Relaxed structures from a DFT study of interstitial Cl near the interface of SiO2 on Si3N4

They can include metastable forms and reference structures, such as a clean host or a free molecule. Learned potentials proposed many of the starting structures, and made any amorphous part.

A periodic cell (ClH22N162O150Si194, charge -1), relaxed in HSE06:
529
Lattice="11.3 11.3 0 -11.3 11.3 0 0.0291 0.0511 25.4063" pbc="T T T"
O -4.993 10.15 0.143
Si -4.437 8.628 0.239
Si 6.879 8.62 0.223
O 6.325 10.15 0.155
Si -8.076 9.75 0.305
Si 3.222 9.722 0.308
O -0.807 10.582 0.321
N 1.788 17.777 0.345
O -2.289 5.895 0.374
N 1.788 6.478 0.361
N -0.585 7.871 0.439
O 10.479 10.615 0.361
O -2.356 17.236 0.424
N -0.566 19.25 0.553
Si -1.657 2.263 0.725
Si -1.678 13.555 0.681
O 5 5.914 0.794
N -7.1 8.383 0.809
N 4.188 8.364 0.826
O 5.002 17.242 0.814
N 1.677 9.273 0.877
O -0.22 14.242 0.927
N 1.695 20.582 0.888
O -0.213 2.969 0.975
Si -5.112 16.118 1.039
Si 1.164 2.051 1.083
N 3.788 11.14 1.088
N -7.511 11.16 1.097
Si 1.152 13.327 1.057
Si 6.121 16.108 1.099
N -3 3.105 1.306
Si 3.511 3.856 1.33
Si -5.781 10.919 1.291
Si 5.521 10.909 1.292
N -2.996 14.393 1.313
Si 3.477 15.141 1.346
Si -1.286 6.618 1.416
Si -1.301 17.935 1.412
N -5.018 12.338 1.635
N 6.272 12.342 1.637
O 2.569 2.573 1.693
O 2.549 13.853 1.688
N -6.183 14.823 1.707
N 5.087 14.824 1.749
N -4.667 7.974 1.83
N 6.637 7.968 1.82
N -2.033 12.169 1.837
Si -0.68 11.133 1.878
Si 10.631 11.145 1.91
N 9.276 12.197 1.873
N -0.089 5.52 2.019
Si 1.533 6.143 1.981
N -0.102 16.82 2.012
Si 1.515 17.443 1.966
Si -3.514 12.901 2.097
Si 7.778 12.907 2.094
N 0.689 0.905 2.234
N 0.679 12.187 2.215
N 2.733 4.982 2.347
N 2.708 16.276 2.348
N -4.187 5.292 2.44
Si -6.265 8.426 2.371
Si 5.045 8.418 2.372
N -4.199 16.587 2.458
Si 1.306 9.201 2.574
Si 1.312 20.506 2.576
Si -5.772 13.473 2.716
Si 5.52 13.463 2.734
Si -3.264 3.904 2.813
N -6.09 10.061 2.806
N 5.211 10.058 2.808
Si -3.27 15.203 2.808
N -2.148 7.112 2.903
H -1.023 9.06 2.938
N -0.314 9.779 2.852
Si -7.536 11.031 2.887
Si 3.762 11.02 2.883
N -2.149 18.421 2.92
H -1.005 20.371 2.935
N -0.3 21.099 2.89
Si -3.904 6.933 2.953
Si -3.898 18.224 2.95
N 1.476 7.554 3.086
N 1.479 18.854 3.084
N -4.222 13.85 3.429
N 7.076 13.857 3.427
Si -0.314 4.625 3.467
H 3.651 6.869 3.457
N -8.907 10.194 3.521
N 2.386 10.19 3.511
Si -0.327 15.928 3.458
H 3.614 18.207 3.464
N -6.987 12.578 3.633
N 4.307 12.567 3.637
N -1.805 3.856 3.746
N -6.893 7.488 3.683
N 4.408 7.492 3.689
N 0.868 14.73 3.746
N -1.813 15.156 3.749
Si 0.718 1.706 3.841
N 0.884 3.436 3.752
Si 2.391 4.246 3.848
Si 0.705 12.999 3.822
Si 2.369 15.546 3.852
H -1.565 1.871 4.097
H -1.57 13.183 4.1
N -0.836 12.587 4.449
N -0.824 1.3 4.469
Si -1.645 6.719 4.536
Si -1.647 18.023 4.541
N -4.477 7.382 4.58
N 6.827 7.387 4.584
N 2.415 5.67 4.737
N -0.138 6.003 4.654
Si 1.346 6.923 4.726
N 2.41 16.97 4.739
N -0.14 17.302 4.655
Si 1.34 18.223 4.721
N -9.333 12.449 4.915
N 1.955 12.444 4.902
N 3.437 3.529 4.998
N 3.423 14.826 4.995
N -2.862 5.557 5.119
Si -9.404 10.723 5.1
Si 1.891 10.72 5.094
Si -7.766 13.166 5.103
Si 3.518 13.163 5.102
N -2.861 16.859 5.134
Si -6.061 7.204 5.152
Si 5.246 7.209 5.155
H -3.88 13.765 5.198
H 7.421 13.765 5.203
Si -2.268 4.023 5.46
Si -2.27 15.323 5.459
N 0.323 10.412 5.671
N 0.33 21.719 5.683
N -2.04 7.781 5.846
Si -1.019 11.61 5.775
Si 10.287 11.612 5.786
Si -3.518 6.851 5.92
Si -3.517 18.155 5.926
N -2.036 19.082 5.858
Si 3.312 4.99 5.961
N 4.869 5.67 6.023
N -3.237 14.011 5.963
N 8.064 14.014 5.965
Si 3.306 16.288 5.959
N 4.868 16.962 6.016
N 1.858 7.697 6.217
N -8.232 10.144 6.248
N 3.067 10.142 6.238
N 1.857 18.998 6.214
N -2.382 10.682 6.272
N 8.922 10.686 6.276
H -0.452 5.005 6.369
H -5.75 10.664 6.434
H 5.55 10.671 6.422
H -0.446 16.292 6.361
N -6.242 8.27 6.55
N 5.061 8.277 6.554
N -1.125 4.305 6.658
N -7.118 12.834 6.686
N 4.173 12.833 6.682
N -1.119 15.593 6.653
Si -7.949 8.522 6.795
Si 3.354 8.523 6.796
Si -2.011 9.085 6.89
Si -2.009 20.387 6.895
Si -7.023 11.131 6.974
Si 4.276 11.131 6.966
N -0.572 0.85 7.329
N -0.572 12.148 7.316
N 2.286 5.168 7.375
N -4.301 6.555 7.394
Si 0.351 10.636 7.375
N 2.284 16.468 7.375
Si -5.506 16.575 7.431
Si 5.792 16.571 7.426
N -4.301 17.86 7.402
Si 0.355 21.94 7.386
Si -3.831 13.791 7.549
Si 7.468 13.791 7.551
Si 1.836 6.79 7.741
N -3.613 9.162 7.732
N 7.688 9.167 7.738
Si -3.325 10.895 7.742
Si 7.977 10.898 7.745
N -5.236 14.846 7.654
N 6.062 14.843 7.65
Si 1.832 18.091 7.739
Si -4.979 8.134 7.842
Si 6.322 8.139 7.847
N -0.545 9.282 7.948
N -4.506 12.171 7.917
N 6.794 12.172 7.916
N -0.544 20.587 7.955
N -9.669 11.51 8.147
N 1.628 11.505 8.137
Si -6.62 13.847 8.086
Si 4.676 13.845 8.082
Si -1.045 3.794 8.246
Si -1.045 15.092 8.243
N 0.588 3.157 8.277
N 3.169 7.691 8.327
N 0.588 14.453 8.277
N 3.166 18.991 8.325
Si 0.533 1.494 8.415
Si 0.531 12.79 8.407
N -2.372 2.716 8.509
N -2.372 14.014 8.507
Si 1.961 4.063 8.63
Si 1.958 15.363 8.629
N -7.088 10.845 8.702
N 4.212 10.843 8.694
N 4.905 16.84 8.845
N 4.906 5.542 8.851
N 0.588 6.949 8.939
N -8.032 14.385 8.882
N 3.267 14.387 8.878
N 0.587 18.25 8.94
N -2.425 11.158 9.181
N 8.873 11.163 9.186
Si -5.638 11.671 9.233
Si 5.659 11.67 9.23
Si 0.24 8.602 9.293
Si 0.24 19.902 9.297
Si 4.302 7.015 9.438
Si -8.707 10.97 9.434
Si 2.591 10.967 9.425
Si 4.299 18.313 9.433
N -5.682 8.144 9.456
N 5.618 8.149 9.462
N -1.076 4.86 9.59
Si -1.892 12.753 9.574
Si 9.41 12.756 9.578
N -1.077 16.158 9.586
H -6.02 16.284 9.609
H 5.277 16.282 9.603
N -6.205 13.158 9.709
N 5.092 13.157 9.704
N 1.691 9.546 9.859
N 1.691 20.848 9.863
N -0.211 1.265 9.973
N -0.213 12.558 9.964
H -1.919 4.826 10.142
H -1.925 16.132 10.131
N 1.713 4.832 10.162
Si 0.251 5.74 10.199
N 1.708 16.13 10.161
Si 0.248 17.04 10.199
N -4.834 10.646 10.291
N 6.463 10.652 10.295
Si -7.735 13.594 10.414
Si 3.561 13.593 10.409
Si -3.249 11.175 10.669
Si 8.048 11.182 10.673
N -8.892 12.293 10.67
N 2.406 12.29 10.661
Si -5.43 9.136 10.832
Si 5.87 9.14 10.838
N -0.393 8.678 10.886
N -0.394 19.979 10.89
N 3.869 6.49 11.032
H -2.497 7.036 11.032
N -2.859 12.87 10.972
N 8.442 12.877 10.976
N 3.865 17.788 11.025
H -2.499 18.338 11.041
Si 2.932 5.021 11.346
Si 2.928 16.319 11.344
Si 0.652 0.855 11.37
Si 0.651 12.152 11.362
Si 1.177 9.207 11.456
Si 1.175 20.508 11.459
N -7.63 14.774 11.709
N 3.663 14.771 11.706
N -0.128 6.25 11.835
Si -1.324 7.535 11.762
N -0.129 17.551 11.837
Si -1.324 18.836 11.768
O -4.25 8.739 11.911
O 7.053 8.745 11.914
N -6.826 9.166 11.9
N 4.477 9.167 11.911
N -2.593 10.751 12.224
N 8.706 10.758 12.226
Si -7.534 7.632 12.305
Si 3.769 7.633 12.314
N -10.35 10.671 12.271
N 0.954 10.671 12.265
N 2.042 8.012 12.391
N 2.042 19.313 12.392
Si -2.216 12.463 12.481
Si 9.084 12.469 12.485
N -0.512 1.587 12.593
N -0.512 12.884 12.583
O 2.238 5.416 12.774
O 2.238 16.718 12.773
Si 1.158 6.614 12.926
O -5.698 16.037 12.937
O 5.598 16.031 12.924
Si 1.157 17.916 12.929
Si -3.859 9.931 12.991
Si 7.442 9.936 12.994
N -5.208 11.055 13.02
N 6.092 11.058 13.026
Si 4.52 14.828 13.249
N -1.693 8.16 13.312
Si -6.684 10.234 13.299
Si 4.618 10.235 13.311
Si -6.773 14.83 13.252
N -1.686 19.463 13.319
H -1.124 8.974 13.517
O -8.029 11.118 13.503
O 3.271 11.116 13.512
H -1.115 20.276 13.521
O -5.888 13.536 13.582
O 5.406 13.536 13.584
N -6.642 7.047 13.738
O -3.26 12.931 13.659
O 8.039 12.94 13.662
N 4.658 7.05 13.752
Si -9.588 10.74 13.789
Si 1.709 10.744 13.786
Si -5.293 5.954 13.901
O -3.846 6.742 13.878
Si -4.789 12.437 13.943
Si 6.51 12.443 13.946
Si -5.287 17.263 13.912
O -3.843 18.057 13.886
Si 0.116 1.872 14.134
Si 0.116 13.179 14.121
O 1.176 3.079 14.207
O 1.178 14.385 14.186
O 0.842 6.884 14.503
Si -2.893 7.932 14.51
O 0.843 18.187 14.506
Si -2.885 19.242 14.52
O 3.595 3.719 14.611
N -3.733 9.433 14.64
N 7.574 9.443 14.642
O -10.363 11.862 14.613
O 0.931 11.867 14.608
O 3.59 15.026 14.607
O 1.519 9.425 14.666
O 1.531 20.723 14.673
N -6.452 9.538 14.878
N 4.856 9.542 14.893
O -1.053 2.131 15.195
Si -6.777 7.911 15.228
Si 4.522 7.915 15.243
O -1.055 13.452 15.173
O -5.088 16.462 15.317
O 6.193 16.451 15.307
Si 2.244 3.277 15.424
Si 1.533 8.023 15.448
Si 2.232 14.593 15.414
O -4.908 11.821 15.454
O 6.396 11.83 15.459
Si 1.541 19.319 15.456
Si -5.021 10.184 15.617
Si 6.292 10.192 15.623
O 3.051 7.633 15.825
O 3.059 18.918 15.819
O -2.191 7.743 15.949
O -2.19 19.068 15.963
O -8.878 13.162 16.247
O 2.398 13.18 16.243
O -5.656 7.392 16.306
O 5.632 7.389 16.328
O 1.523 15.674 16.442
O 1.537 4.354 16.461
Si -4.971 5.958 16.697
Si -4.958 17.263 16.711
Si -1.059 1.966 16.795
O -0.798 5.767 16.799
Si -1.083 13.303 16.774
O -0.788 17.118 16.833
O 0.809 8.24 16.863
O 0.837 19.539 16.88
O -2.584 12.888 17.119
Si -1.999 6.761 17.215
O -5.175 9.954 17.224
O 6.167 9.965 17.232
O 8.75 12.837 17.167
Si -1.995 18.104 17.246
O 0.089 0.945 17.264
O -3.476 6.075 17.311
O 0.059 12.28 17.262
O -3.469 17.405 17.333
Si 0.209 4.649 17.39
Si -9.606 12.184 17.379
Si 1.664 12.203 17.369
Si 0.207 15.974 17.394
O -0.715 3.346 17.516
O -9.326 10.565 17.5
O 1.926 10.58 17.476
O -0.74 14.685 17.488
O -5.808 16.402 17.734
O 5.462 16.429 17.732
Si 1.177 9.257 18.086
Si 1.221 20.54 18.112
O -6.611 14.095 18.407
O 4.671 14.091 18.357
Si -3.334 13.068 18.53
Si 7.966 13.094 18.546
O -1.627 7.461 18.638
Si -5.483 10.76 18.605
Si 5.837 10.772 18.607
O -4.022 14.532 18.649
O 7.263 14.554 18.569
O -0.257 9.683 18.709
O 4.378 11.458 18.724
O -4.478 11.986 18.663
O 6.83 12.008 18.701
O -9.038 12.875 18.731
O 2.257 12.863 18.725
Si 5.787 15.208 18.725
O -1.638 18.821 18.665
O -0.209 20.993 18.725
O -6.929 11.464 18.77
Si -5.49 15.212 18.764
O 0.563 5.078 18.89
O 0.592 16.366 18.891
Si -7.478 12.945 19.146
Si 3.824 12.934 19.114
O 2.037 8.414 19.191
O 2.085 19.681 19.206
Si -1.337 8.796 19.532
O -2.232 12.692 19.634
Si -1.319 20.152 19.562
O 9.035 12.821 19.713
O -2.771 9.488 19.751
O 8.556 9.571 19.782
O -5.283 9.817 19.909
O 6.033 9.847 19.923
O 3.728 6.515 20.106
O 5.722 15.916 20.164
O -5.576 15.97 20.179
O 3.817 17.844 20.25
Si 0.698 4.958 20.494
Si 2.445 7.454 20.452
Si 0.712 16.228 20.501
Si 2.478 18.748 20.503
O 1.799 3.797 20.726
O -7.406 13.41 20.688
O 3.931 13.387 20.655
O 1.855 15.098 20.707
Si -3.948 9.791 20.834
O 1.249 6.435 20.913
Si 7.362 9.839 20.861
O 1.289 17.707 20.911
Si 4.761 5.649 21.034
O -0.702 8.687 21.032
Si 4.821 16.879 21.1
O -0.678 20.087 21.058
Si -2.309 12.214 21.179
Si 8.966 12.291 21.242
O -0.67 15.708 21.215
O -0.683 4.532 21.282
Si 3.102 3.251 21.511
O -3.622 11.267 21.452
O -1.045 11.283 21.543
O 7.667 11.325 21.489
Si 3.123 14.504 21.504
O 10.252 11.386 21.586
O 2.859 8.403 21.71
O 2.858 19.751 21.73
O 3.948 4.566 21.93
O 5.579 6.71 21.894
O -2.306 13.613 21.947
O -5.513 6.483 22
O -4.064 8.67 21.993
O 7.233 8.721 22.014
O 8.948 13.699 22.047
O 4.002 15.785 21.974
Si -0.456 9.9 22.115
Si -0.437 21.293 22.144
O 1.119 10.211 22.344
O -10.154 10.305 22.344
Si -1.276 3.544 22.467
Si -1.307 14.799 22.455
Si 6.694 7.403 22.832
O 2.623 13.68 22.773
O -8.654 13.78 22.828
Si -4.506 7.375 22.883
O -0.025 2.694 23.009
Si 2.189 9.167 22.96
Si -9.089 9.257 22.968
O -0.045 13.978 23.044
O -3.487 17.615 23.12
O -3.217 6.476 23.293
O -1.165 9.438 23.488
Cl -0.825 17.698 23.48
O -1.129 20.869 23.528
Si 1.394 2.958 23.697
O -1.988 4.32 23.7
Si 1.402 14.202 23.669
O -2.22 15.361 23.671
O 1.533 15.858 23.728
O 1.434 4.635 23.761
O 1.267 8.127 23.8
O 1.319 19.541 23.837
O 3.662 6.551 24.027
O 3.674 17.841 24.017
O 3.213 9.801 24.058
O -8.045 9.885 24.057
Si -2.824 16.732 24.334
N -5.197 7.782 24.395
N 6.077 7.816 24.382
Si -2.976 5.357 24.452
Si 2.53 5.511 24.595
Si 2.537 16.795 24.587
H -1.77 13.07 24.739
H -1.743 1.824 24.761
O 1.491 1.909 24.927
O 1.525 13.167 24.914
O -4.385 4.766 25.038
O -4.298 16.135 25.033
Si -6.605 7.168 25.142
Si 4.706 7.16 25.148
Si -1.346 9.264 25.081
Si -1.331 20.586 25.103
O 3.335 4.239 25.189
O 3.384 15.558 25.213
O -2.865 8.879 25.337
O 8.445 8.874 25.299
Si 1.07 7.993 25.393
Si 1.062 19.303 25.398
